r²SCAN+rVV10 run on polar orthorhombic (Pca21) ZrO2 with Lu on 6.25% of the cation sites and compensating vacancies on 1.56% of the O sites, (001) film at +2% biaxial strain, one quasi-random Zr30Lu2O63 cell, uniform polarization reversal through the tetragonal structure (remark: not checked against measurements; the tetragonal structure is no minimum here, so the path may pass by others) finished: switching barrier = 32.4 meV per formula unit, energy of the reversed state relative to the start, with the dopants left in place = 7.7 meV per formula unit, spontaneous polarization (half the charge switched along c) = 41.8 μC/cm²
harmonic transition-state theory on r²SCAN+rVV10//rev-vdW-DF2 run on Si3H8* dissociation to SiH3SiH2SiH2* and H* on the Co/Si-terminated CoSi(100) surface with 13.7 preadsorbed Si atoms per nm², cell cross-section 1.17 nm^2 (remark: the same calculation in rev-vdW-DF2 missed its lab check on clean surfaces' barriers; the slab's lower magnetic state isn't used) finished: log10 of the forward rate constant in s⁻¹ (200 °C) = 5.2, log10 of the forward rate constant in s⁻¹ (300 °C) = 6.4, log10 of the forward rate constant in s⁻¹ (400 °C) = 7.2, log10 of the backward rate constant in s⁻¹ (300 °C, per site at unit coverages) = -2.3, log10 of the reaction probability per collision from the gas (300 °C) = -5.6
LAK on r²SCAN geometries run on non-crystalline In-Zn oxide of metal composition In:Zn = 1:1, O atom (bonded to 4 Zn; 3.71 Å from the defect) at an O vacancy with one H 4.6 Å away (charge -1; as H on metal; the missing O was bonded to 3 In and 1 Zn; the metals nearest to the vacant site are In at 1.7 Å, In at 2.3 Å, In at 2.5 Å, In at 2.5 Å and Zn at 3.5 Å) (remark: such values missed their lab check; a learned potential made the glass; it may ionize in a larger cell; metals trap two of the electrons, and in HSE06 such forms are almost never as stable as charge +1; the sign means little, as η is near 1) finished: quadrupole coupling C_Q of ¹⁷O = 2.18 MHz
PBEsol at r²SCAN's lattice run on HfO2 (Pca21), Si on Hf's site, charge 0, C1 symmetry, atom: the defect's Si, with 6 O as neighbours finished: single-atom (Einstein) wavenumber (stiffest axis, with all other atoms held, 96-site cell, one k-point) = 478 cm-1
r²SCAN run on amorphous In-Ga oxide (In:Ga = 3:1), O atom (bonded to 3 In and 1 Ga; 3.60 Å from the defect) at an O vacancy holding two H (charge 0; as two H on metals; the missing O was bonded to 3 In and 1 Ga; nearest metals Ga at 2.1 Å, In at 2.2 Å, In at 2.2 Å, In at 2.3 Å and In at 3.6 Å) (remark: such values missed their lab check; a learned potential made the glass) finished: quadrupole coupling C_Q of ¹⁷O = -3.07 MHz, field-gradient asymmetry η = 0.61
ωB97X-D3(BJ) run on bimolecular gas-phase exchange In(C2H5)F2 + Zn(C2H5)2 → In(C2H5)2F + Zn(C2H5)F finished: reaction entropy at 298 K and 1 bar = -5.3 J/(mol K), zero-point contribution to the reaction enthalpy = 1.5 kJ/mol
harmonic transition-state theory on rev-vdW-DF2 run on HI(a) → H(a) + I(a) on the Ru(0001) surface predosed with fluorine to a coverage of 11.8 atoms/nm², cell cross-section 1.02 nm^2 (remark: this method missed its lab check on clean surfaces' barriers; any barrier to entering the layer is left out) finished: log10 of the reaction probability per collision from the gas (300 °C, if the layer doesn't block it) = -2.4
optB88-vdW//rev-vdW-DF2 run on elementary step NiCl2* + H* → NiCl* + HCl* on Ni(111) (remark: this method puts whole depositions too far uphill) finished: reaction energy (each species adsorbed separately) = 1.77 eV
GGA-PBEsol run on diffusion of the pair of substitutional Si and a vacancy on Al sites along the (101)[010] symmetric tilt grain boundary in θ-CuAl2 (remark: not checked against measurements; a lower structure of the clean boundary exists) finished: migration barrier (along [010]) = 0.92 eV, migration barrier (along [-101]) = 0.92 eV, migration barrier in the easiest direction minus the bulk's = 0.14 eV, migration barrier in the easiest direction minus the bulk's, plus the segregation energy = -0.44 eV
harmonic transition-state theory on optB88-vdW//rev-vdW-DF2 run on the reaction Co(CO)4* → Co(CO)3* + CO* on Si-terminated CoSi2(111) precovered with 3.6 CO per nm², 1.12 nm² cell (remark: the same calculation in rev-vdW-DF2 missed its lab check on clean surfaces' barriers; the barrier may be far too high, as the top wasn't joined to the reactant; no saddle, as the path falls straight to the products; may be too fast, as any rise to the separated fragments isn't counted) finished: log10 of the forward rate constant in s⁻¹ (200 °C) = 9.2, log10 of the forward rate constant in s⁻¹ (300 °C) = 9.9, log10 of the forward rate constant in s⁻¹ (400 °C) = 10.4
HSE06 band edges on the r²SCAN+rVV10 line-up run on short-circuited TiN(111)/Pca2_1-Hf0.5Zr0.5O2(001)/TiN(111) heterostructure with each electrode terminated by its Ti plane, 8 cation planes thick, ordered alloy, rock-salt TiN strained to fit the film, single domain, polarization counted from cubic fluorite, with Ge in place of all the outermost cations at its top interface, polarized away from the top interface (remark: this method missed its lab check; an interface reacted; the film became distorted at an interface) finished: electron barrier (interface that the polarization points away from) = 2.78 eV, electron barrier (interface that the polarization points toward) = 0.91 eV, hole barrier (interface that the polarization points away from) = 3.02 eV, hole barrier (interface that the polarization points toward) = 4.89 eV
ωB97M-V//ωB97X-D3(BJ) run on gas-phase dissociative electron attachment e⁻ + YCl2(OtBu) → YCl2⁻ + OtBu (remark: not checked against measurements) finished: thermochemical threshold energy at 0 K = 3.60 eV
a mean-field microkinetic model on rev-vdW-DF2 (worse than guessing on published processes) run on iridium thermal ALD on the Ir(100) surface by alternating IrF6 and HCOOH pulses, doses: 10 Pa for 2 s then 100 Pa for 10 s, with 5 s purges (remark: this model missed its lab check; etching; that may be false, as this functional puts deposition too far uphill) finished: net Ir growth per cycle (400 °C) = -1.1 atoms/nm²
G0W0@ωB97X-D3(BJ)//ωB97X-D3(BJ) run on gaseous MoCl4(NCMe)2, name: bis(acetonitrile)tetrachloromolybdenum (remark: not checked against measurements) finished: binding energy of occupied level 13 (counted from the highest, with levels of like energy grouped) = 14.1 eV, binding energy of occupied level 14 (counted from the highest, with levels of like energy grouped) = 15.7 eV, binding energy of occupied level 15 (counted from the highest, with levels of like energy grouped) = 16.9 eV, binding energy of occupied level 16 (counted from the highest, with levels of like energy grouped) = 17.0 eV, binding energy of occupied level 17 (counted from the highest, with levels of like energy grouped) = 18.4 eV, binding energy of occupied level 18 (counted from the highest, with levels of like energy grouped) = 18.6 eV
r²SCAN run on Mo3Si (Pm-3n, cubic), Cr3Si-type phase, under pure shear stress on (001) along [110] finished: volume change (at 21% shear strain) = 1.8 %, volume change (at 24.5% shear strain) = 2.4 %, volume change (at 28% shear strain) = 3.1 %, volume change (at 31.5% shear strain) = 4.0 %, volume change (at 35% shear strain) = 5.1 %
r²SCAN run on non-crystalline In-Ga oxide of metal composition In:Ga = 1:1, Ga atom (bonded to 4 O; 3.72 Å from the defect) at an O vacancy (charge 0; the missing O was bonded to 3 Ga; nearest metals Ga at 1.5 Å, Ga at 1.6 Å, Ga at 2.4 Å, In at 3.4 Å and Ga at 3.4 Å) (remark: such values missed their lab check; a learned potential made the glass) finished: quadrupole coupling C_Q of ⁷¹Ga = 16.8 MHz, field-gradient asymmetry η = 0.28
HSE run on monoclinic O2Zr, Hf–Ti complex (HfZr–TiZr), charge -1, spin 1/2, about C1 symmetry, nucleus: Ti with 7 O at 2.03 to 2.34 Å, part of the defect and with the most spin (remark: transition-metal guests' couplings missed their lab check; much of the isotropic part may be the PAW potential's error; the orbital term is left out, and may be large) finished: principal ⁴⁷Ti hyperfine value (smallest in size) = 14.0 MHz, principal ⁴⁷Ti hyperfine value (middle in size) = 39.6 MHz, principal ⁴⁷Ti hyperfine value (largest in size) = 76.4 MHz, core-polarization part of the isotropic ⁴⁷Ti hyperfine coupling = 61.5 MHz
HSE run on cubic SZn, substitutional Mo on the Zn site (MoZn), each chemical potential set to the energy per atom of the pure element (remark: a hybrid suits this metal reservoir poorly; not checked against measurements) finished: formation energy with Fermi level in mid gap = 3.03 eV, most stable charge with Fermi level in mid gap = 1 e, formation energy with Fermi level at valence band top (charge +2) = 0.22 eV, formation energy with Fermi level at valence band top (charge +1) = 1.34 eV, formation energy with Fermi level at valence band top (charge 0) = 3.31 eV, formation energy with Fermi level at valence band top (charge -1) = 6.34 eV
GGA-PBEsol run on Ti/Pd(111) (single adatom) finished: distance to the nearest Pd atom (at its lowest site) = 2.25 Å, height above the clean surface's outermost atom (at its lowest site) = 1.50 Å, Bader charge (at its lowest site) = 1.24 e, magnitude of its Hirshfeld spin moment (at its lowest site) = 0.00 μB, energy in the hcp hollow less that in the fcc hollow = -0.075 eV
r²SCAN on HSE06 geometries run on GaP, substitutional Mn on the Ga site (MnGa), charge 0, spin 2, about C3v symmetry, nucleus: P with 4 Ga at 2.36 Å, 5.98 Å from the atom with the most spin, mean of 3 alike (remark: the isotropic part lacks core polarization) finished: isotropic ³¹P hyperfine coupling a = 0.38 MHz, axial ³¹P hyperfine coupling b (A∥ = a + 2b) = -2.00 MHz
LDA run on a (111) superlattice of perovskite SrZrO3 and BaZrO3, 1 and 1 cation planes in turn, stress-free, space group Pmn21, pseudocubic axes a ≤ b ≤ c, single domain at 0 K and fixed strain (remark: not checked against measurements; the cell is polar, so this may be a frozen ferroelectric's response) finished: mean static permittivity = 37.0, static permittivity normal to the layers = 39.5, static permittivity along a = 37.4, static permittivity along b = 36.9, static permittivity along c = 36.9
optB86b-vdW on r²SCAN geometries run on AlCTi2 (P63/mmc, hexagonal), La diffusion by exchange with a vacancy, substitutional on the Al site, paired with V_Al (remark: the same calculation in r2SCAN missed its lab check; diffusion in real samples may be far faster) finished: activation energy of diffusion with equilibrium vacancies (against bulk Al) = 3.31 eV
r²SCAN with HSE06 band edges run on CaF2 (Fm-3m), Au on Ca's site (remark: a further charge may be stable; this method missed its lab check) finished: lowest stable charge = -3 e
HSE06-D3(BJ)//r²SCAN+rVV10 run on hydrogen-passivated Si0.5Ge0.5(100)-2×1 surface with a single H bonded to every dimer atom, etch step (*Ge)(*Si)(*SiH)GeH + HCl(g) → (*Ge)(*Si)GeHCl + *SiH2 (HCl breaking the Ge-Si dimer bond), Ge site, starting neighbours H 1.54 Å, Si 2.40 Å, Si 2.46 Å, Ge 2.44 Å, the 2.46 Å bond breaks, 1.22 nm² surface cell (remark: its k-points omit Γ, so the gap may be too wide; one random arrangement of the alloy) finished: theoretical gap of the thin slab with its surface states (before the step) = 2.07 eV, highest occupied level of the slab (before the step, relative to vacuum) = -5.26 eV, lowest unoccupied level of the slab (before the step, relative to vacuum) = -3.19 eV, theoretical gap of the thin slab with its surface states (at the transition state) = 2.00 eV, theoretical gap of the thin slab with its surface states (with the products adsorbed) = 2.15 eV
ωB97X-D3(BJ) run on transition state of the gas-phase ligand exchange Rh(hfac)(CO)2 + AlCl3 → RhCl(CO)2 + Al(hfac)Cl2, singlet path, step 1 of 2; hfac: hexafluoroacetylacetonate finished: Rh-O distance (bond that the reaction breaks) = 2.10 Å, Rh-O Mayer bond order (bond that the reaction breaks) = 0.40, Al-Cl distance (bond that the reaction breaks) = 2.16 Å, Al-Cl Mayer bond order (bond that the reaction breaks) = 0.94, Rh-Cl distance (bond that the reaction forms) = 2.69 Å, Rh-Cl Mayer bond order (bond that the reaction forms) = 0.35
r²SCAN on HSE06 geometries run on rutile GeO2 (P42/mnm, tetragonal), As–vacancy complex (AsGe–VO), charge 0, spin 1/2, about Cs symmetry, nucleus: Ge with 5 O at 1.87 to 1.96 Å, with the most spin (remark: this charge is never the stable one) finished: quadrupole coupling eQVzz/h of ⁷³Ge = 27.3 MHz, net spin on the atom (in its Voronoi cell) = 0.387 electrons
B3LYP-D4/C-PCM run on first transition state in the aqueous cleavage of the Ge-Ge bond of Ge(GeH3)(OH)2-GeH3 (a cluster model of germanium) by water, 4 further explicit waters, in pure water, associative path; at this point: Ge-O forms and 2 H transfers finished: Ge-Ge distance (bond to the leaving group) = 2.446 Å, magnitude of the imaginary frequency = 793 cm-1, Ge-O distance (forming bond) = 2.090 Å, angle between the forming bond and the bond to the leaving group = 90 degrees
rev-vdW-DF2 run on SiH3Cl* dissociation to SiH2Cl* + H* on the (111) face of Si-terminated NiSi2 carrying 5.2 CH2CHCH2 per nm², cell cross-section 1.15 nm^2 (remark: this method missed its lab check on clean surfaces' barriers; the layer has a lower arrangement that the search missed; the surface itself rearranges; the layer rearranges into a higher form than its reference, and a lower one may exist; the search may have missed a lower arrangement of the layer) finished: energy of the transition state relative to the gas-phase reactant = 1.09 eV, energy of the transition state less that on the clean surface, both relative to the gas = 0.86 eV
r²SCAN run on non-crystalline In–Ga–Zn oxide with [In]:[Ga]:[Zn] = 1:3:2, Zn atom (bonded to 5 O; to 4 O without the defect; 2.67 Å from the defect) at interstitial H (charge +1; as a hydroxyl; nearest metals Ga at 2.3 Å, Zn at 2.4 Å, Zn at 2.4 Å, Ga at 2.7 Å and Zn at 2.7 Å) (remark: such values missed their lab check; a learned potential made the glass) finished: quadrupole coupling C_Q of ⁶⁷Zn = 12.4 MHz, field-gradient asymmetry η = 0.48
a mean-field microkinetic model on RPBE//rev-vdW-DF2 (worse than guessing on published processes) run on thermal ALD of W on W(110) from WOF4, then B2H6, doses: 10 Pa for 2 s then 100 Pa for 10 s, with 5 s purges (remark: this model missed its lab check; saturation is unsure, as dense layers rebuild the surface) finished: lowest temperature of the ALD window (scanned from 50 to 400 °C) = 275 °C, highest temperature of the ALD window (scanned from 50 to 400 °C) = 400 °C
PBEsol ΔSCF on r²SCAN+rVV10 geometries run on Si(110), with one H on each top Si atom, surface Si atom (bonded to H and 3 Si; 2.0 Å below the adsorbate-free surface's top heavy atom) beside reacted Cl2 (split into 2 × Cl (on Si)), coverage 0.80 per nm² (remark: other products may be lower) finished: core-level Si 2p3/2 binding energy (from the vacuum level of the adsorbate-free surface, calibrated to one measured line) = 104.14 eV, core-level Si 2p3/2 binding-energy shift (relative to the substrate's own line) = 0.11 eV
r²SCAN run on missing In atom near the interface of Al2O3 on In0.5Ga0.5As(001) terminated by cations, 6.4 Å into the In0.5Ga0.5As from interface 2, the lower cation-terminated (001) face of In0.5Ga0.5As against Al2O3, at a site bonded to 4 As (remark: one site in one model; a metastable level in HSE06; the same calculation in HSE06 missed its lab check) finished: transition level above valence band of In0.5Ga0.5As (-1/-2) = 0.15 eV